First-principles data

When w-ZnO with 8.33% Sc and 4.17% compensating vacancies on the cation sublattice (0 GPa, one Zn42Sc4O48 quasirandom supercell, lowest of the unconstrained ferroelectric switching paths found, 48 formula units) is calculated with r2SCAN+rVV10 (remark: not checked against measurements), the polarization switching barrier is 44.5 meV per formula unit. When the aqueous cleavage of the Si-O bond of Si(C(CH3)3)(CH3)2-OSiH3 (a cluster model of a silylated oxide or low-k film) by F⁻ (extra explicit waters: 3, etchant: 1 M, mechanism: direct (no adduct), path: alternative to the lowest found) is calculated with PBE0-D3(BJ)/SMD//B3LYP-D4 (remark: this method missed its lab check), the free energy of activation ΔG_act (25 °C, max. rise from reactants or any prior minimum) is 119.6 kJ/mol. We ran r2SCAN+rVV10//rev-vdW-DF2 on the CH3O adsorbate on Rh(111) with an existing adlayer of 1.9 C5H4Me per nm² (surface cell area 1.57 nm²) (remark: the same calculation in rev-vdW-DF2 missed its lab check on clean surfaces; the slab's lower magnetic state isn't used; the clean surface's cell may differ in width) and found that its adsorption energy difference from the bare surface (positive if weaker) is 0.18 eV. We ran HSE on a vacant N site close to the coherent, pseudomorphic Al0.5Ga0.5N/GaN(0001) interface (0.9-Å depth in GaN relative to interface 2, (000-1) (N-polar) GaN face adjoining Al0.5Ga0.5N, bonded to 1 Al plus 3 Ga atoms) (remark: one site in one model; a metastable level; this method missed its lab check) and found that its thermodynamic charge transition level ε(+3/+2) referenced to the GaN valence band maximum is 0.64 eV, its E_CBM(GaN) − ε(+3/+2) is 2.57 eV, its thermodynamic charge transition level ε(+3/+2) referenced to the Al0.5Ga0.5N valence band maximum is 0.97 eV, its E_CBM(Al0.5Ga0.5N) − ε(+3/+2) is 3.18 eV, its thermodynamic charge transition level ε(+2/+1) referenced to the GaN valence band maximum is 0.44 eV and its E_CBM(GaN) − ε(+2/+1) is 2.77 eV. We ran HSE06 on r2SCAN geometries on an O atom (bonded to 2 In and 2 Ga; 2.86 Å from the defect) (the higher in coupling of 2 such) at an O vacancy with one H 3.5 Å away (charge -1; as H on metal; the missing O was bonded to 3 In and 1 Zn; the metals nearest to the vacant site are Zn at 1.5 Å, Zn at 1.7 Å, Zn at 1.8 Å, Zn at 2.4 Å and Zn at 3.2 Å) in amorphous InGaZnO4 (remark: such values missed their lab check; a learned potential made the glass; metals trap two of the electrons, and in HSE06 such forms are almost never as stable as charge +1; includes a lasting rearrangement of the glass) and found that its ¹⁷O QCC (C_Q) is 2.40 MHz. When an Al–Zn defect pair (Al_Ga–Zn_Ga) in β-gallium oxide (space group C2/m, monoclinic) (Ga site (6 × O, 1.94–2.07 Å), q = -1) is calculated with r²SCAN (remark: such values missed their lab check, which had only other elements), the Ga 2p E_B(defective) − E_B(pristine) in the initial-state picture for an atom 2.7 Å from the defect centre is -0.44 eV, the Ga 2p E_B(defective) − E_B(pristine) in the initial-state picture for an atom 4.1 Å from the defect centre is -0.28 eV, the initial-state Ga 2p core-level binding-energy shift relative to the perfect crystal (single atom 4.5 Å from the defect center, lower value of the 2 inequivalent sites at that distance) is -0.49 eV and the initial-state chemical shift of the gallium 2p binding energy, referenced to the perfect lattice, for the atom with the higher value of 2 distinct kinds lying 4.5 Å from the centre of the defect is -0.25 eV. When a C–Sc defect pair (C_O–Sc_Hf) in o-hafnium oxide (space group Pca21, orthorhombic) (charge 0, spin 1/2, on the O site with 3 Hf at a mean 2.10 Å, about C1 symmetry, nucleus: C with 1 O at 1.42 Å, 1 Sc at 2.21 Å and 3 Hf at 2.21 to 2.75 Å, part of the defect and with the most spin) is calculated with HSE (remark: this charge is never the stable one; the electron may be partly the host's own), the smallest-magnitude principal component of the carbon-13 HFC tensor is -16.7 MHz, the A(¹³C) principal value (second largest in magnitude) is -21.3 MHz, the principal ¹³C hyperfine coupling constant of largest magnitude is 151 MHz and the core-polarization correction to the ¹³C Fermi-contact hyperfine coupling is -63.5 MHz. When Sb on Hf's site in free-standing monolayer 1T-HfS2 is calculated with r2SCAN+rVV10 (remark: such values missed their lab check), the ε(+1/0) − E_v is 0.45 eV, the E_c − ε(+1/0) is 1.18 eV, the (+1/0) transition level referenced to vacuum is -6.26 eV, the ε(0/−1) − E_v is 0.73 eV, the E_c − ε(0/−1) is 0.90 eV and the (0/-1) transition level referenced to vacuum is -5.98 eV.